Computed values

SrAg2SnS3Se in P1 was studied in MN15, where its absorption edge at α = 10 μm⁻¹ equals 4.221 eV, its reflectance R at λ = 589 nm equals 16.48 %, its refractive index at 589 nm equals 2.366, its k at 589 nm equals 0.000, its refractive index at 193 nm equals 2.632 and its k at 193 nm equals 1.306. Within M06, CdPb3SSe3 in Imm2 (Imm2-ordered, unlike-pair fraction 50%) is found to have an absorption edge at α = 10 μm⁻¹ of 2.408 eV, a reflectance R at λ = 589 nm of 36.40 %, a refractive index at 589 nm of 4.028, a k at 589 nm of 0.233, a refractive index at 193 nm of 1.081 and a k at 193 nm of 2.051. SnPbMg2Se2Te2 in P3m1 was studied in SCAN, where its absorption edge at α = 10 μm⁻¹ equals 2.246 eV, its reflectance R at λ = 589 nm equals 33.63 %, its refractive index at 589 nm equals 3.746, its k at 589 nm equals 0.225, its refractive index at 193 nm equals 1.623 and its k at 193 nm equals 1.570. Within evGW@r2SCAN, CaAg2S2 in P-3m1 (at 5 GPa) is found to have an absorption edge at α = 10 μm⁻¹ of 3.813 eV, a reflectance R at λ = 589 nm of 20.48 %, a refractive index at 589 nm of 2.653, a k at 589 nm of 0.003, a refractive index at 193 nm of 2.600 and a k at 193 nm of 1.615. In experiments on CuAlS2 (chalcopyrite, I-42d), the refractive index is 2.4. Within DFT (PBEsol), CuAlS2 (copper aluminum disulfide) in P1 is found to have an absorption edge at α = 10 μm⁻¹ of 2.570 eV, a reflectance R at λ = 589 nm of 26.49 %, a refractive index at 589 nm of 3.110, a k at 589 nm of 0.173, a refractive index at 193 nm of 2.694 and a k at 193 nm of 2.087. Within PBE0-1/3, NaBe2Zn2P3 in R3m (R3m order with 67% unlike pairs) is found to have an absorption edge at α = 10 μm⁻¹ of 3.837 eV, a reflectance R at λ = 589 nm of 22.54 %, a refractive index at 589 nm of 2.808, a k at 589 nm of 0.000, a refractive index at 193 nm of 3.338 and a k at 193 nm of 2.547. CrRuP in Pnma (pressurized to 7.5 GPa) was studied in r2SCANh, where its absorption edge at α = 10 μm⁻¹ equals 1.290 eV, its reflectance R at λ = 589 nm equals 54.87 %, its refractive index at 589 nm equals 5.111, its k at 589 nm equals 2.820, its refractive index at 193 nm equals 1.937 and its k at 193 nm equals 2.058. SnGe2Br6 in C2/m was studied in rev-vdW-DF2, where its absorption edge at α = 10 μm⁻¹ equals 2.969 eV, its reflectance R at λ = 589 nm equals 23.92 %, its refractive index at 589 nm equals 2.914, its k at 589 nm equals 0.033, its refractive index at 193 nm equals 0.588 and its k at 193 nm equals 1.901. K2PdS2 in Cmc21 was studied in revPBE0, where its absorption edge at α = 10 μm⁻¹ equals 3.892 eV, its reflectance R at λ = 589 nm equals 14.50 %, its refractive index at 589 nm equals 2.230, its k at 589 nm equals 0.000, its refractive index at 193 nm equals 2.173 and its k at 193 nm equals 0.888. Measurements on unstrained Se (trigonal, P3121) find a refractive index of 2.79 (single crystal, at 1060 nm, least principal value). trigonal selenium in P3121 (+1.5% [11-20]/[0001] shear strain) was studied in HSE06+D3, where its absorption edge at α = 10 μm⁻¹ equals 2.597 eV, its reflectance R at λ = 589 nm equals 24.30 %, its refractive index at 589 nm equals 2.945, its k at 589 nm equals 0.000, its refractive index at 193 nm equals 1.894 and its k at 193 nm equals 0.965. Within rev-vdW-DF2, AlSCl in R3m (+0.8% [11-20] uniaxial strain) is found to have an absorption edge at α = 10 μm⁻¹ of 4.742 eV, a reflectance R at λ = 589 nm of 13.54 %, a refractive index at 589 nm of 2.165, a k at 589 nm of 0.000, a refractive index at 193 nm of 2.209 and a k at 193 nm of 1.608. tetragonal strontium stannate in I4/mcm was studied in DFT (r2SCAN), where its absorption edge at α = 10 μm⁻¹ equals 4.128 eV, its reflectance R at λ = 589 nm equals 11.41 %, its refractive index at 589 nm equals 2.020, its k at 589 nm equals 0.000, its refractive index at 193 nm equals 2.302 and its k at 193 nm equals 0.332. YScO3 (yttrium scandate) in Pnma (+0.5% [100] uniaxial strain) was studied in DFT (PBEsol), where its absorption edge at α = 10 μm⁻¹ equals 4.845 eV, its reflectance R at λ = 589 nm equals 15.17 %, its refractive index at 589 nm equals 2.276, its k at 589 nm equals 0.000, its refractive index at 193 nm equals 2.576 and its k at 193 nm equals 1.234. AuAlSnSe4 in C2 (I-4-type ordering) was studied in TASK, where its absorption edge at α = 10 μm⁻¹ equals 1.809 eV, its reflectance R at λ = 589 nm equals 25.77 %, its refractive index at 589 nm equals 2.785, its k at 589 nm equals 0.826, its refractive index at 193 nm equals 2.226 and its k at 193 nm equals 1.405. InSbSSe2 in P3m1 (+1% uniaxial strain along [11-20], other dimensions held) was studied in OFR2, where its absorption edge at α = 10 μm⁻¹ equals 1.626 eV, its reflectance R at λ = 589 nm equals 45.51 %, its refractive index at 589 nm equals 3.946, its k at 589 nm equals 2.123, its refractive index at 193 nm equals 1.287 and its k at 193 nm equals 1.593. Within GW (G₀W₀@r2SCAN), CsAgCdSe2 in I-4m2 is found to have an absorption edge at α = 10 μm⁻¹ of 3.079 eV, a reflectance R at λ = 589 nm of 20.14 %, a refractive index at 589 nm of 2.616, a k at 589 nm of 0.165, a refractive index at 193 nm of 2.480 and a k at 193 nm of 1.291.